According to r²SCAN+rVV10, (Ga, Ta) co-doped anatase TiO2 (4 Ga_Ti + 4 Ta_Ti in 8 f.u.) (lowest arrangement found, stress-free) (remark: this method missed its lab check; these methods wrongly put other TiO2 phases below rutile) has a total energy referenced to the rutile polymorph of 66.6 meV per formula unit.

At the GGA-PBEsol level, brookite-type TiO2 with 2 Lu on the Ti sublattice and 1 vacancy on the O sublattice per 16 formula units (lowest arrangement found, stress-free) (remark: the same calculation in r2SCAN+rVV10 missed its lab check; the rutile cell can't hold a distortion that may lower it; these methods wrongly put other TiO2 phases below rutile; the brookite cell's phonons weren't tested) shows a total energy referenced to the rutile polymorph of -42.0 meV per formula unit.

According to r²SCAN+rVV10, brookite TiO2 with 2 Ge for Ti in 8 formula units (one quasi-random cell, stress-free) (remark: this method missed its lab check; these methods wrongly put other TiO2 phases below rutile; the brookite cell's phonons weren't tested) has a total energy referenced to the rutile polymorph of 7.6 meV per formula unit.

At the LDA level, Al-substituted anatase TiO2 with 2 Al on the Ti sublattice and 1 vacancy on the O sublattice per 8 f.u. (lowest arrangement found, stress-free) (remark: the same calculation in r2SCAN+rVV10 missed its lab check; a lower form of the rutile cell exists; the anatase cell is partly reconstructed; a lower form of the anatase cell exists; these methods wrongly put other TiO2 phases below rutile) shows a total energy referenced to the rutile polymorph of -59.2 meV per formula unit.

According to LDA, (Be, Ta) co-doped anatase TiO2 (1 Be_Ti + 2 Ta_Ti in 8 f.u.) (lowest arrangement found, stress-free) (remark: the same calculation in r2SCAN+rVV10 missed its lab check; the rutile cell is partly reconstructed; these methods wrongly put other TiO2 phases below rutile) has a total energy referenced to the rutile polymorph of 47.7 meV per formula unit.

According to LDA, TiO2 (anatase, 8 f.u. cell, 4 Te in place of Ti) (one quasi-random cell, stress-free) (remark: the same calculation in r2SCAN+rVV10 missed its lab check; functionals give different forms of the rutile cell; the anatase cell is partly reconstructed; functionals give different forms of the anatase cell; these methods wrongly put other TiO2 phases below rutile) has a total energy referenced to the rutile polymorph of -20.6 meV per formula unit.

According to LDA, La/W-substituted TiO2 with the α-PbO2 crystal structure (2 Ti-site La and 1 Ti-site W per 8 f.u.) (lowest arrangement found, stress-free) (remark: the same calculation in r2SCAN+rVV10 missed its lab check; the rutile cell is partly reconstructed; the α-PbO2-type cell is partly reconstructed; these methods wrongly put other TiO2 phases below rutile; the α-PbO2-type cell's phonons weren't tested) has a total energy referenced to the rutile polymorph of -279.5 meV per formula unit.

According to HSE06 on r²SCAN+rVV10 geometries, Er/Ta-substituted TiO2 with the α-PbO2 crystal structure (1 Ti-site Er and 1 Ti-site Ta per 8 f.u.) (lowest arrangement found, stress-free) (remark: the same calculation in r2SCAN+rVV10 missed its lab check; the α-PbO2-type cell is partly reconstructed; these methods wrongly put other TiO2 phases below rutile; the α-PbO2-type cell's phonons weren't tested) has a total energy referenced to the rutile polymorph of -37.0 meV per formula unit.

At the HSE06 on r²SCAN+rVV10 geometries level, the α-PbO2-type polymorph of TiO2 with 1 Dy-for-Ti and 1 F-for-O substitutions in 8 f.u. (lowest arrangement found, stress-free) (remark: the same calculation in r2SCAN+rVV10 missed its lab check; the α-PbO2-type cell is partly reconstructed; these methods wrongly put other TiO2 phases below rutile; the α-PbO2-type cell's phonons weren't tested) shows a total energy referenced to the rutile polymorph of -15.3 meV per formula unit.

According to HSE06 on r²SCAN+rVV10 geometries, brookite-type TiO2 with 2 Al on the Ti sublattice and 1 vacancy on the O sublattice per 16 formula units (lowest arrangement found, stress-free) (remark: the same calculation in r2SCAN+rVV10 missed its lab check; these methods wrongly put other TiO2 phases below rutile; the brookite cell's phonons weren't tested) has a total energy referenced to the rutile polymorph of -18.3 meV per formula unit.

At the LDA level, TiO2 (anatase, 8 f.u. cell, 5 Ge in place of Ti) (one quasi-random cell, stress-free) (remark: the same calculation in r2SCAN+rVV10 missed its lab check; these methods wrongly put other TiO2 phases below rutile) shows a total energy referenced to the rutile polymorph of 127.3 meV per formula unit.

According to LDA, anatase TiO2 with 2 Mg for Ti and 2 O vacancies in 8 formula units (lowest arrangement found, stress-free) (remark: the same calculation in r2SCAN+rVV10 missed its lab check; the rutile cell is probably only metastable; the anatase cell is probably only metastable; the anatase cell is partly reconstructed; these methods wrongly put other TiO2 phases below rutile) has a total energy referenced to the rutile polymorph of -204.4 meV per formula unit.

According to HSE06 on r²SCAN+rVV10 geometries, La-substituted anatase TiO2 with 2 La on the Ti sublattice and 1 vacancy on the O sublattice per 12 f.u. (lowest arrangement found, stress-free) (remark: the same calculation in r2SCAN+rVV10 missed its lab check; the rutile cell is probably only metastable; the rutile cell is partly reconstructed; the rutile cell can't hold a distortion that may lower it; the anatase cell is partly reconstructed; these methods wrongly put other TiO2 phases below rutile) has a total energy referenced to the rutile polymorph of -112.4 meV per formula unit.

According to LDA, α-PbO2-type TiO2 with 1 Mg substituted for Ti and 1 O vacancy per 16 formula units (lowest arrangement found, stress-free) (remark: the same calculation in r2SCAN+rVV10 missed its lab check; these methods wrongly put other TiO2 phases below rutile; the α-PbO2-type cell's phonons weren't tested) has a total energy referenced to the rutile polymorph of -0.5 meV per formula unit.

According to r²SCAN+rVV10, an α-PbO2-type TiO2 supercell (16 formula units) containing 1 Ge on the Ti sublattice (stress-free) (remark: this method missed its lab check; these methods wrongly put other TiO2 phases below rutile; the α-PbO2-type cell's phonons weren't tested) has a total energy referenced to the rutile polymorph of -22.5 meV per formula unit.

According to LDA, α-PbO2-type TiO2 with 2 Gd for Ti and 1 O vacancy in 12 formula units (lowest arrangement found, stress-free) (remark: the same calculation in r2SCAN+rVV10 missed its lab check; the rutile cell is partly reconstructed; the rutile cell can't hold a distortion that may lower it; the α-PbO2-type cell is partly reconstructed; these methods wrongly put other TiO2 phases below rutile; the α-PbO2-type cell's phonons weren't tested) has a total energy referenced to the rutile polymorph of -94.2 meV per formula unit.

According to GGA-PBEsol, the anatase modification of TiO2 (stress-free) (remark: the same calculation in r2SCAN+rVV10 missed its lab check; these methods wrongly put other TiO2 phases below rutile) has a total energy referenced to the rutile polymorph of -62.8 meV per formula unit.

At the r²SCAN+rVV10 level, α-PbO2-type TiO2 with 4 Ga for Ti and 2 O vacancies in 8 formula units (lowest arrangement found, stress-free) (remark: this method missed its lab check; the rutile cell is probably only metastable; the α-PbO2-type cell is probably only metastable; the α-PbO2-type cell is partly reconstructed; these methods wrongly put other TiO2 phases below rutile; the α-PbO2-type cell's phonons weren't tested) shows a total energy referenced to the rutile polymorph of -221.9 meV per formula unit.

According to r²SCAN+rVV10, anatase TiO2 with 3 Ga for Ti and 1 interstitial Ga in 16 formula units (lowest arrangement found, stress-free) (remark: this method missed its lab check; the rutile cell can't hold a distortion that may lower it; these methods wrongly put other TiO2 phases below rutile) has a total energy referenced to the rutile polymorph of 48.1 meV per formula unit.

At the r²SCAN+rVV10 level, anatase SnO2 (stress-free) (remark: this method missed its lab check) shows a total energy referenced to the rutile polymorph of 310.0 meV per formula unit.

According to GGA-PBEsol, (Al, P) co-doped anatase TiO2 (1 Al_Ti + 1 P_Ti in 8 f.u.) (lowest arrangement found, stress-free) (remark: the same calculation in r2SCAN+rVV10 missed its lab check; these methods wrongly put other TiO2 phases below rutile) has a total energy referenced to the rutile polymorph of -47.7 meV per formula unit.

At the HSE06 on r²SCAN+rVV10 geometries level, the α-PbO2-type polymorph of TiO2 with 2 La-for-Ti and 2 F-for-O substitutions in 8 f.u. (lowest arrangement found, stress-free) (remark: the same calculation in r2SCAN+rVV10 missed its lab check; the rutile cell is partly reconstructed; the α-PbO2-type cell is partly reconstructed; these methods wrongly put other TiO2 phases below rutile; the α-PbO2-type cell's phonons weren't tested) shows a total energy referenced to the rutile polymorph of -146.8 meV per formula unit.

According to GGA-PBEsol, Si-substituted brookite TiO2 (3 Si replacing Ti per 8 formula units) (one quasi-random cell, stress-free) (remark: the same calculation in r2SCAN+rVV10 missed its lab check; these methods wrongly put other TiO2 phases below rutile; the brookite cell's phonons weren't tested) has a total energy referenced to the rutile polymorph of -12.6 meV per formula unit.

At the LDA level, the anatase polymorph of TiO2 doped substitutionally with 1 Mg (for Ti) and interstitially with 2 H per 8 formula units (lowest arrangement found, stress-free) (remark: the same calculation in r2SCAN+rVV10 missed its lab check; these methods wrongly put other TiO2 phases below rutile) shows a total energy referenced to the rutile polymorph of -4.4 meV per formula unit.

At the GGA-PBEsol level, α-PbO2-type TiO2 with 2 Bi substituted for Ti and 1 O vacancy per 8 formula units (lowest arrangement found, stress-free) (remark: the same calculation in r2SCAN+rVV10 missed its lab check; the α-PbO2-type cell is probably only metastable; the α-PbO2-type cell is partly reconstructed; these methods wrongly put other TiO2 phases below rutile; the α-PbO2-type cell's phonons weren't tested) shows a total energy referenced to the rutile polymorph of -100.8 meV per formula unit.

According to GGA-PBEsol, anatase TiO2 with 2 La for Ti and 1 Mo for Ti in 8 formula units (lowest arrangement found, stress-free) (remark: the same calculation in r2SCAN+rVV10 missed its lab check; the rutile cell is partly reconstructed; the anatase cell is probably only metastable; the anatase cell is partly reconstructed; these methods wrongly put other TiO2 phases below rutile) has a total energy referenced to the rutile polymorph of -133.7 meV per formula unit.

According to HSE06 on r²SCAN+rVV10 geometries, Sc/Mo-substituted TiO2 with the α-PbO2 crystal structure (2 Ti-site Sc and 1 Ti-site Mo per 8 f.u.) (lowest arrangement found, stress-free) (remark: the same calculation in r2SCAN+rVV10 missed its lab check; these methods wrongly put other TiO2 phases below rutile; the α-PbO2-type cell's phonons weren't tested) has a total energy referenced to the rutile polymorph of -25.2 meV per formula unit.

According to LDA, the α-PbO2-type polymorph of TiO2 with 2 Sc-for-Ti and 2 Cl-for-O substitutions in 8 f.u. (lowest arrangement found, stress-free) (remark: the same calculation in r2SCAN+rVV10 missed its lab check; the α-PbO2-type cell is partly reconstructed; these methods wrongly put other TiO2 phases below rutile; the α-PbO2-type cell's phonons weren't tested) has a total energy referenced to the rutile polymorph of -8.0 meV per formula unit.

At the HSE06 on r²SCAN+rVV10 geometries level, an α-PbO2-type TiO2 supercell (8 formula units) containing 3 Ce on the Ti sublattice (one quasi-random cell, stress-free) (remark: the same calculation in r2SCAN+rVV10 missed its lab check; the α-PbO2-type cell is partly reconstructed; these methods wrongly put other TiO2 phases below rutile; the α-PbO2-type cell's phonons weren't tested) shows a total energy referenced to the rutile polymorph of -45.5 meV per formula unit.

According to HSE06 on r²SCAN+rVV10 geometries, (Sc, Ta) co-doped anatase TiO2 (1 Sc_Ti + 1 Ta_Ti in 8 f.u.) (lowest arrangement found, stress-free) (remark: the same calculation in r2SCAN+rVV10 missed its lab check; these methods wrongly put other TiO2 phases below rutile) has a total energy referenced to the rutile polymorph of -88.9 meV per formula unit.

According to GGA-PBEsol, anatase TiO2 with 1 Bi for Ti and 1 Ta for Ti in 8 formula units (lowest arrangement found, stress-free) (remark: the same calculation in r2SCAN+rVV10 missed its lab check; these methods wrongly put other TiO2 phases below rutile) has a total energy referenced to the rutile polymorph of -76.8 meV per formula unit.

According to LDA, (Al, Sb) co-doped anatase TiO2 (2 Al_Ti + 2 Sb_Ti in 8 f.u.) (lowest arrangement found, stress-free) (remark: the same calculation in r2SCAN+rVV10 missed its lab check; these methods wrongly put other TiO2 phases below rutile) has a total energy referenced to the rutile polymorph of 116.9 meV per formula unit.